Simulation summary

OH-terminated α-cristobalite SiO2(101) with 4.9 OH nm⁻² as single silanols, reaction O-SiH2(NMe2)* + H2O → O-SiH2(OH)* + HNMe2 (co-reactant's ligand exchange; following O-H* + SiH2(NMe2)2 → O-SiH2(NMe2)* + HNMe2; the grafted Si is bonded to one O of the surface), 1.63 nm² cell / transition-state theory on RPBE//r2SCAN+rVV10 (remark: r2SCAN+rVV10 missed its lab check on barriers) / log10 of the rate constant (s⁻¹) for reaction from the adsorbed state at 300 °C: 4.3 / log10 of the rate constant (s⁻¹) for reaction from the adsorbed state at 400 °C: 5.3
SiH4 bound to the Si-terminated (210) face of HfSi (unit cell with b < c < a) / detailed balance with unit sticking on optB88-vdW//rev-vdW-DF2 (remark: the same calculation in rev-vdW-DF2 missed its lab check on binding energies) / log10 of the desorption rate constant in s⁻¹ at 200 °C: 4.6 / log10 of the desorption rate constant in s⁻¹ at 300 °C: 6.6 / log10 of the desorption rate constant in s⁻¹ at 400 °C: 8.0
O-vacancy defect near the interface between Al2O3 and Al0.25Ga0.75N(0001), 3.1 Å into the amorphous Al2O3 from interface 1, the Ga face, (0001), of Al0.25Ga0.75N against Al2O3, at a site bonded to 3 Al / TASK (remark: one site in one model; shallow levels aren't counted; a lower structure may be missing) / equilibrium trap charge state with the Fermi level at E_v of Al0.25Ga0.75N: 2 e / charge state with the lowest formation energy for E_F at the CBM of Al0.25Ga0.75N: 0.00 e
monoclinic HfO2 [P21/c, no. 14], complex of an aluminum dopant on a hafnium site and an aluminum dopant on a hafnium site (Al(Hf)–Al(Hf)), net spin 2 μB at charge +2 and 1 μB at charge +1 / HSE (remark: the same atoms are lower as another defect; such energies were too low in their lab check) / vertical luminescence energy for conduction-band electron capture, initial defect charge +2: 3.89 eV
elementary step Si3H8* → SiH3SiH2* + SiH3* on CoSi(100) (Co/Si termination) precovered with 1.3 N,N'-diisopropylacetamidinate per nm², 1.56 nm² cell, iPr-amd: N,N'-diisopropylacetamidinate / RPBE//rev-vdW-DF2 (remark: not checked against measurements; an adsorbate has partly split; an adsorbed state may be short-lived; it may split as it lands) / Δ_rE for separately adsorbed species: -0.91 eV
gas-phase ion-pair formation e⁻ + BMe2(hfac) → BMe2⁺ + hfac⁻ + e⁻, hfac: hexafluoroacetylacetonato / r2SCAN-D4//ωB97X-D3(BJ) (remark: not checked against measurements) / thermochemical reaction threshold ΔE(0 K): 7.50 eV
abstraction reaction Co(TMEDA)Cl2 + O -> Co(CH3N(CH2)CH2CH2N(CH3)CH3)Cl2 + OH (gas phase), tmeda: tetramethylethylenediamine / ωB97M-V//ωB97X-D3(BJ) (remark: this method missed its lab check on transition metals' reaction enthalpies; spin-contaminated) / ΔH of reaction at 298 K: -64.9 kJ/mol / reaction Gibbs energy Δ_rG at 100 °C and 1 bar: -71.1 kJ/mol / reaction Gibbs energy Δ_rG at 200 °C and 1 bar: -73.0 kJ/mol / reaction Gibbs energy Δ_rG at 300 °C and 1 bar: -75.1 kJ/mol / reaction Gibbs energy Δ_rG at 400 °C and 1 bar: -77.1 kJ/mol
zinc-blende GaAs [F-43m], Au on Ga's site, charge +1, spin 3/2, about C3v symmetry, nucleus: Ga with 4 As at 2.45 to 2.47 Å, 4.04 Å from the atom with the most spin, mean of 3 alike / DD-PBE0 on HSE06 geometries (remark: the ground state is unsure; the isotropic part lacks core polarization) / isotropic hf interaction constant a of ⁶⁹Ga: -5.45 MHz / axial hyperfine coupling constant b of ⁶⁹Ga (with A∥ = a + 2b): 1.81 MHz
product-side complex on the gas-phase ligand-exchange pathway from In(C2H5)Cl2 + Zn(C2H5)2 to In(C2H5)2Cl + Zn(C2H5)Cl, singlet / ωB97X-D3(BJ) / d(In–Cl) for the bond broken by the reaction: 2.57 Å / In-Cl Mayer bond order (bond broken by the reaction): 0.41 / d(Zn–C) for the bond broken by the reaction: 4.83 Å / Zn-C Mayer bond order (bond broken by the reaction): 0.00 / In–C distance (bond formed in the reaction): 2.13 Å / Mayer bond order (MBO) of the In–C bond created during the reaction: 1.03
AlInP2 [P-4m2, no. 115], tungsten interstitial (W(i)), in the growth that favours it most, with chemical potentials relative to the elements of -0.09 eV for W / r2SCAN with HSE06 band edges (remark: a lower state may be missing; an unsure finite-size correction; not checked against measurements) / ΔE_f(q = +4) with the Fermi energy at the VBM: 2.67 eV / ΔE_f(q = +3) with the Fermi energy at the VBM: 2.68 eV
bare (110)-oriented tantalum surface, ordered monolayer of the alkyne C14H26 (R-C≡CH → RCC* + ½ H2, R = dodecyl), 5.21 molecules per nm², 2 per cell / rev-vdW-DF2 (remark: this kind of calculation missed its lab check; such changes were mostly too negative) / work-function modification Δϕ due to the coating: -0.94 eV
bare β-Ga2O3 (010) surface, C atom (in C2H5; bonded to 2 H and C, and to Ga of the surface) of reacted ZnEt2 (split into C2H5Zn (on Ga and O) and C2H5 (on Ga)), coverage 0.73 per nm² / r2SCAN on r2SCAN+rVV10 geometries (remark: the surface is metastable, as it has a lower form; other products may be lower) / ground-state partial charge on C from Bader analysis: -0.33 e / Bader charge of C with the core hole (hole charge included): -1.18 e / Bader electrons gained by the adsorbate upon core-hole creation (overestimates the charge transfer): 0.41